tetragonal AuCuLaGe2 (I-4m2, no. 119), neutral La(i) center, relative to the pure elements, supercell of 25 atoms by r²SCAN → energy of formation 3.6 eV